Simulation summary

Q: What does transition-state theory on PBEsol with r2SCAN+rVV10's prefactor give for a lone Ti ad-atom on Os(0001) (remark: the same calculation in r2SCAN+rVV10 missed its lab check on barriers)?
A: The hop frequency per pathway in the easiest direction at 25 °C is 290000 s⁻¹, the hop frequency per pathway in the easiest direction at 100 °C is 7.7e+06 s⁻¹, the hop frequency per pathway in the easiest direction at 250 °C is 3.3e+08 s⁻¹ and the hop frequency per pathway in the easiest direction at 400 °C is 2.6e+09 s⁻¹.

Q: What does transition-state theory on RPBE give for a lone V ad-atom on Ni(111) (remark: the same calculation in r2SCAN+rVV10 missed its lab check on barriers; functionals disagree on its spin; only a scale, as the barrier is under 3 kT)?
A: The hop frequency per pathway in the easiest direction at 100 °C is 2.3e+11 s⁻¹, the hop frequency per pathway in the easiest direction at 250 °C is 4.7e+11 s⁻¹ and the hop frequency per pathway in the easiest direction at 400 °C is 6.8e+11 s⁻¹.

Q: What does transition-state theory on r2SCAN+rVV10 with rev-vdW-DF2's prefactor give for a single In adatom on bare θ-TaN(0001), ending in Ta (remark: this method missed its lab check on barriers; the program warned about an electronic state; the slab's magnetism may be an artefact; only a scale, as the barrier is under 3 kT)?
A: The hop frequency per pathway in the easiest direction at 250 °C is 1.2e+11 s⁻¹ and the hop frequency per pathway in the easiest direction at 400 °C is 2.1e+11 s⁻¹.

Q: What does transition-state theory on PBEsol with r2SCAN+rVV10's prefactor give for a single Pd adatom on diamond(111), with one H on each top C atom (remark: the same calculation in r2SCAN+rVV10 missed its lab check on barriers; only a scale, as the barrier is under 3 kT)?
A: The hop frequency per pathway in the easiest direction at 25 °C is 8.5e+10 s⁻¹, the hop frequency per pathway in the easiest direction at 100 °C is 1.4e+11 s⁻¹, the hop frequency per pathway in the easiest direction at 250 °C is 2.4e+11 s⁻¹ and the hop frequency per pathway in the easiest direction at 400 °C is 3.3e+11 s⁻¹.

Task: estimate the transition-state theory on r2SCAN+rVV10 with PBEsol's prefactor result for a single Co adatom on one layer of pseudomorphic Ru on Rh(111) (remark: not checked against measurements; the program warned about an electronic state; the slab's magnetism may be an artefact; the added element's arrangement is assumed).
Answer: hop frequency per pathway in the easiest direction at 25 °C 8.1e+08 s⁻¹, hop frequency per pathway in the easiest direction at 100 °C 4.3e+09 s⁻¹, hop frequency per pathway in the easiest direction at 250 °C 2.8e+10 s⁻¹ and hop frequency per pathway in the easiest direction at 400 °C 8e+10 s⁻¹

Task: estimate the transition-state theory on RPBE with r2SCAN+rVV10's prefactor result for a lone Ge ad-atom on Ag(111) (remark: the same calculation in r2SCAN+rVV10 missed its lab check on barriers; only a scale, as the barrier is under 3 kT).
Answer: hop frequency per pathway in the easiest direction at 25 °C 2.2e+11 s⁻¹, hop frequency per pathway in the easiest direction at 100 °C 3.4e+11 s⁻¹, hop frequency per pathway in the easiest direction at 250 °C 5.6e+11 s⁻¹ and hop frequency per pathway in the easiest direction at 400 °C 7.4e+11 s⁻¹

Task: estimate the transition-state theory on r2SCAN+rVV10 result for a single Ag adatom on Au(100) (remark: this method missed its lab check on barriers).
Answer: hop frequency per pathway in the easiest direction at 25 °C 150 s⁻¹, hop frequency per pathway in the easiest direction at 100 °C 17000 s⁻¹, hop frequency per pathway in the easiest direction at 250 °C 3.8e+06 s⁻¹ and hop frequency per pathway in the easiest direction at 400 °C 7.7e+07 s⁻¹

Task: estimate the transition-state theory on HSE06//r2SCAN+rVV10 with r2SCAN+rVV10's prefactor result for Ni single adatom on one-layer WS$_2$, 1.5% biaxial stretch (remark: the same calculation in r2SCAN+rVV10 missed its lab check on barriers).
Answer: hop frequency per pathway in the easiest direction at 25 °C 0.083 s⁻¹, hop frequency per pathway in the easiest direction at 100 °C 49 s⁻¹, hop frequency per pathway in the easiest direction at 250 °C 71000 s⁻¹ and hop frequency per pathway in the easiest direction at 400 °C 4e+06 s⁻¹

Q: What does transition-state theory on PBEsol with r2SCAN+rVV10's prefactor give for a single S adatom on bare wurtzite ZnO(10-10) (remark: the same calculation in r2SCAN+rVV10 missed its lab check on barriers; assumes that the spin changes freely along the path)?
A: The hop frequency per pathway in the easiest direction at 25 °C is 1.9e-10 s⁻¹, the hop frequency per pathway in the easiest direction at 100 °C is 7.7e-06 s⁻¹, the hop frequency per pathway in the easiest direction at 250 °C is 1.4 s⁻¹ and the hop frequency per pathway in the easiest direction at 400 °C is 1100 s⁻¹.

Q: What does transition-state theory on r2SCAN+rVV10 with PBEsol's prefactor give for a lone Si ad-atom on Ru(10$\bar{1}$0) (remark: this method missed its lab check on barriers; the slab's magnetism may be an artefact)?
A: The hop frequency per pathway in the easiest direction at 25 °C is 240 s⁻¹, the hop frequency per pathway in the easiest direction at 100 °C is 30000 s⁻¹, the hop frequency per pathway in the easiest direction at 250 °C is 7.7e+06 s⁻¹ and the hop frequency per pathway in the easiest direction at 400 °C is 1.7e+08 s⁻¹.

Q: What does transition-state theory on r2SCAN+rVV10 give for an isolated Ni adatom on Ir(111) under 3% biaxial tensile strain (remark: not checked against measurements)?
A: The hop frequency per pathway in the easiest direction at 25 °C is 3e+06 s⁻¹, the hop frequency per pathway in the easiest direction at 100 °C is 5e+07 s⁻¹, the hop frequency per pathway in the easiest direction at 250 °C is 1.3e+09 s⁻¹ and the hop frequency per pathway in the easiest direction at 400 °C is 7.6e+09 s⁻¹.

Q: What does transition-state theory on r2SCAN+rVV10 with PBEsol's prefactor give for a single Zr adatom on Pd(111) (remark: this method missed its lab check on barriers; the program warned about an electronic state; the slab's magnetism may be an artefact; only a scale, as the barrier is under 3 kT)?
A: The hop frequency per pathway in the easiest direction at 250 °C is 2e+11 s⁻¹ and the hop frequency per pathway in the easiest direction at 400 °C is 3.6e+11 s⁻¹.

Q: What does transition-state theory on rev-vdW-DF2 with r2SCAN+rVV10's prefactor give for the Ga monomer on monolayer MoS$_2$ (remark: the same calculation in r2SCAN+rVV10 missed its lab check on barriers; the program warned about an electronic state)?
A: The hop frequency per pathway in the easiest direction at 25 °C is 8.2e+10 s⁻¹ and the hop frequency per pathway in the easiest direction at 100 °C is 1.9e+11 s⁻¹.

Q: What does transition-state theory on PBEsol with r2SCAN+rVV10's prefactor give for a lone Cr ad-atom on W(110) (remark: the same calculation in r2SCAN+rVV10 missed its lab check on barriers; functionals disagree on its spin)?
A: The hop frequency per pathway in the easiest direction at 25 °C is 3800 s⁻¹, the hop frequency per pathway in the easiest direction at 100 °C is 230000 s⁻¹, the hop frequency per pathway in the easiest direction at 250 °C is 2.5e+07 s⁻¹ and the hop frequency per pathway in the easiest direction at 400 °C is 3.3e+08 s⁻¹.

Q: What does transition-state theory on r2SCAN+rVV10 give for the Bi monomer on monolayer WSe$_2$ (remark: this method missed its lab check on barriers; only a scale, as the barrier is under 3 kT)?
A: The hop frequency per pathway in the easiest direction at 25 °C is 1.6e+11 s⁻¹, the hop frequency per pathway in the easiest direction at 100 °C is 1.8e+11 s⁻¹, the hop frequency per pathway in the easiest direction at 250 °C is 2.1e+11 s⁻¹ and the hop frequency per pathway in the easiest direction at 400 °C is 2.3e+11 s⁻¹.

Task: estimate the transition-state theory on rev-vdW-DF2 result for an isolated Sb adatom on Cl-covered Si(111) (Cl bound 1:1 to the top-layer Si atoms) (remark: the same calculation in r2SCAN+rVV10 missed its lab check on barriers; a barrier under about 0.01 eV isn't resolved; the adatom is metastable, as it's lower once it enters or rearranges the surface; the prefactor is assumed, and may be tenfold off; only a scale, as the barrier is under 3 kT).
Answer: hop frequency per pathway in the easiest direction at 25 °C 4.6e+12 s⁻¹, hop frequency per pathway in the easiest direction at 100 °C 6.1e+12 s⁻¹, hop frequency per pathway in the easiest direction at 250 °C 9.1e+12 s⁻¹ and hop frequency per pathway in the easiest direction at 400 °C 1.2e+13 s⁻¹

Q: What does transition-state theory on RPBE with PBEsol's prefactor give for a lone Bi ad-atom on Ti(0001) (remark: the same calculation in r2SCAN+rVV10 missed its lab check on barriers; only a scale, as the barrier is under 3 kT)?
A: The hop frequency per pathway in the easiest direction at 25 °C is 1.6e+11 s⁻¹, the hop frequency per pathway in the easiest direction at 100 °C is 2.4e+11 s⁻¹, the hop frequency per pathway in the easiest direction at 250 °C is 3.7e+11 s⁻¹ and the hop frequency per pathway in the easiest direction at 400 °C is 4.7e+11 s⁻¹.

Q: What does transition-state theory on RPBE with r2SCAN+rVV10's prefactor give for an isolated Al adatom on the bare ZrN(100) surface (remark: the same calculation in r2SCAN+rVV10 missed its lab check on barriers; the program warned about an electronic state)?
A: The hop frequency per pathway in the easiest direction at 25 °C is 1.7e-05 s⁻¹, the hop frequency per pathway in the easiest direction at 100 °C is 0.060 s⁻¹, the hop frequency per pathway in the easiest direction at 250 °C is 640 s⁻¹ and the hop frequency per pathway in the easiest direction at 400 °C is 110000 s⁻¹.

Q: What does transition-state theory on HSE06//r2SCAN+rVV10 with r2SCAN+rVV10's prefactor give for a single F atom adsorbed on monolayer 1T-PtSe$_2$ (remark: the same calculation in r2SCAN+rVV10 missed its lab check on barriers; may depend on the cell and k-mesh)?
A: The hop frequency per pathway in the easiest direction at 25 °C is 320 s⁻¹, the hop frequency per pathway in the easiest direction at 100 °C is 37000 s⁻¹, the hop frequency per pathway in the easiest direction at 250 °C is 8.5e+06 s⁻¹ and the hop frequency per pathway in the easiest direction at 400 °C is 1.7e+08 s⁻¹.

Task: estimate the transition-state theory on r2SCAN+rVV10 result for a lone S ad-atom on Ta(100) (remark: this method missed its lab check on barriers).
Answer: hop frequency per pathway in the easiest direction at 25 °C 9.8e-13 s⁻¹, hop frequency per pathway in the easiest direction at 100 °C 9.6e-08 s⁻¹, hop frequency per pathway in the easiest direction at 250 °C 0.048 s⁻¹ and hop frequency per pathway in the easiest direction at 400 °C 69 s⁻¹

Task: estimate the transition-state theory on RPBE with r2SCAN+rVV10's prefactor result for a lone H ad-atom on Al(100) (remark: the same calculation in r2SCAN+rVV10 missed its lab check on barriers).
Answer: hop frequency per pathway in the easiest direction at 25 °C 1.5e+10 s⁻¹, hop frequency per pathway in the easiest direction at 100 °C 7.2e+10 s⁻¹, hop frequency per pathway in the easiest direction at 250 °C 4.4e+11 s⁻¹ and hop frequency per pathway in the easiest direction at 400 °C 1.2e+12 s⁻¹

Q: What does transition-state theory on PBEsol with r2SCAN+rVV10's prefactor give for a lone B ad-atom on Mo(211) (remark: the same calculation in r2SCAN+rVV10 missed its lab check on barriers)?
A: The hop frequency per pathway in the easiest direction at 25 °C is 0.042 s⁻¹, the hop frequency per pathway in the easiest direction at 100 °C is 32 s⁻¹, the hop frequency per pathway in the easiest direction at 250 °C is 61000 s⁻¹ and the hop frequency per pathway in the easiest direction at 400 °C is 4.1e+06 s⁻¹.

Task: estimate the transition-state theory on RPBE with r2SCAN+rVV10's prefactor result for a lone Si ad-atom on Nb(100) (remark: the same calculation in r2SCAN+rVV10 missed its lab check on barriers).
Answer: hop frequency per pathway in the easiest direction at 25 °C 5.3e-19 s⁻¹, hop frequency per pathway in the easiest direction at 100 °C 9.8e-13 s⁻¹, hop frequency per pathway in the easiest direction at 250 °C 1.4e-05 s⁻¹ and hop frequency per pathway in the easiest direction at 400 °C 0.13 s⁻¹

Q: What does transition-state theory on rev-vdW-DF2 with r2SCAN+rVV10's prefactor give for an isolated Co adatom on the bare TaC(100) surface (remark: the same calculation in r2SCAN+rVV10 missed its lab check on barriers; functionals disagree on its spin)?
A: The hop frequency per pathway in the easiest direction at 25 °C is 2e+10 s⁻¹ and the hop frequency per pathway in the easiest direction at 100 °C is 4.3e+10 s⁻¹.